Simulation summary

Al$_2$GaP$_3$ (space group #119), ε_[001] = -1.2%, uniaxial
functional: SOGGA
strain energy E$_s$: 0.785 meV atom⁻¹
uniaxial stress (+ tensile, − compressive): -0.990 GPa

Cd$_3$HgO$_4$ (space group #47), ε_[010] = -1.5%, uniaxial
functional: r2SCAN+D3(BJ)+SOC
strain energy E$_s$: 1.174 meV atom⁻¹
uniaxial stress (+ tensile, − compressive): -1.941 GPa